First-principles data

r2SCAN+rVV10 gives the Ru/o-ZrO$_2$/Ru stack in short circuit ((111)-oriented Pca2_1 film, (0001)-oriented metal) (6 cation planes thick, hcp Ru strained to fit the film, abrupt single-domain model, polarization counted from cubic fluorite, with 1/2 O removed for each outermost cation at its top interface, polarized toward the top interface, at the interface that the polarization points away from) (remark: not checked against measurements) a number of contacts per unit area between film O and electrode Ru atoms of 10.9 per nm², a shortest contact distance between film O and electrode Ru atoms of 1.98 Å, an average O–Ru contact length (O in the film, Ru in the electrode) of 2.18 Å, a number of contacts per unit area between film Zr and electrode Ru atoms of 32.8 per nm², a shortest contact distance between film Zr and electrode Ru atoms of 2.92 Å and an average Zr–Ru contact length (Zr in the film, Ru in the electrode) of 3.43 Å.
r2SCAN+rVV10 predicts that a polar Pca2_1 Hf$_{0.5}$Zr$_{0.5}$O$_2$(001) slab between two RuAl(110) electrodes held at the same potential (8 cation planes thick, ordered alloy, CsCl-type RuAl strained to fit the film, abrupt single-domain model, polarization counted from cubic fluorite, with 1/2 H added for each outermost cation at its top interface, polarized away from the top interface, at the interface that the polarization points away from) (remark: not checked against measurements) has a number of contacts per unit area between film O and electrode Ru atoms of 11.4 per nm², a shortest contact distance between film O and electrode Ru atoms of 2.14 Å, an average O–Ru contact length (O in the film, Ru in the electrode) of 2.25 Å, a number of contacts per unit area between film Zr and electrode Ru atoms of 6.3 per nm², a shortest contact distance between film Zr and electrode Ru atoms of 2.71 Å and an average Zr–Ru contact length (Zr in the film, Ru in the electrode) of 3.25 Å.